Calculated properties

formula & symmetry & case & theory & remark & ΔE$_{sub}$ [eV] \\
\hline
BC$_4$N$_4$Tl & C2/c, monoclinic & silicon-on-carbon substitution (Si$_{C}$), 1 in every 16 substituted & DFT (r2SCAN) & - & 1.92 \\
AsGa & - & sodium-on-gallium substitution (Na$_{Ga}$), 1 in every 16 substituted & SOGGA11 & doubtful: it includes the strain energy of another functional's geometry & 2.73 \\
Cd4Hg2Se5Te & P3m1 & Al substituting for Hg (site 2 of 2), 1 in 6 & hybrid DFT (HSE06) & doubtful: it includes the strain energy of another functional's geometry & -0.82 \\
AuS$_2$ScSeSn & Cmcm, orthorhombic & arsenic-on-selenium substitution (As$_{Se}$), 1 in every 6 substituted & MS-PBEl & doubtful: it includes the strain energy of another functional's geometry & 1.34 \\
antarcticite (CaCl$_2$H$_{12}$O$_6$) & - & nitrogen-on-oxygen substitution (N$_{O}$) (3-fold site), 1 in every 12 substituted & rVV10 & doubtful: it includes the strain energy of another functional's geometry & 4.15 \\
BaSi2 & P6/mmm & Zn substituting for Si, 1 in 24 & DFT (LDA) & doubtful: it includes the strain energy of another functional's geometry & -0.48 \\
GaScTa & P4/nmm, tetragonal & tin-on-gallium substitution (Sn$_{Ga}$), 1 in every 8 substituted & MS1 & doubtful: it includes the strain energy of another functional's geometry & 0.04 \\
CHf$_2$N$_4$Ti$_3$ & I4mm, tetragonal & oxygen-on-nitrogen substitution (O$_{N}$) (site 2 of 4), 1 in every 20 substituted & r2SCAN+D3(BJ) & - & -1.31 \\